| Formula | Space group | Functional | Result |
|---|---|---|---|
| HfNi₂B₂ | I4/mmm | SevenNet-l3i5 (machine-learned potential) | lowest optical phonon at the zone centre (negative if imaginary) 144.2 cm⁻¹ |
| Hf₄Al₂CN | P-3m1 | HSE06 | density of states within about 0.2 eV of the Fermi level 0.273 states/eV per atom |